Simulation summary

| Compound | Space group | Case | Functional | Calculated E_gap [eV] |
|---|---|---|---|---|
| Cu2ZrF8 | I422, No. 97 | (101) facet, 4.7 Å thick film | HISS | 5.93 |
| Ba6Pt2Au | P-31m, No. 162 | (10-10) facet, 13.7 Å thick film | DFT-HSE06 | 0.00 |
| AuSnAs | C2, No. 5 | (100) facet, 16.7 Å thick film | DFT-HSE06 | 0.00 |
| Sr2Pd | Pnma, No. 62 | (001) facet, 4.8 Å thick film | DFT-HSE06 | 0.00 |